{"compound": "monoclinic Ag2CO3", "system": "Co_C defect, 1 in 6", "method": "SOGGA11", "remark": "doubtful: the moment doesn't fit the electron count, so bands are partly filled on this k-mesh", "cell spin magnetic moment [Bohr magnetons]": 3.83, "largest atomic spin magnetic moment [Bohr magnetons]": 2.534}
{"compound": "orthorhombic La5Ge2Sb", "space_group": "Fmmm, orthorhombic", "method": "r²SCAN", "DOS near E_F (about ±0.4 eV) [states/eV per atom]": 1.094}
{"compound": "monoclinic CoFe2Mn2", "space_group": "Cm, monoclinic", "method": "PBEsol", "net magnetic moment μ [μB per atom]": 0.8}
{"compound": "tetragonal MnZn2AgS4", "space_group": "I-42m, tetragonal", "method": "TM", "DOS near E_F (about ±0.4 eV) [states/eV per atom]": 0.279, "spin polarization around the Fermi energy [%]": 99.22, "largest atomic spin magnetic moment [Bohr magnetons]": 3.731}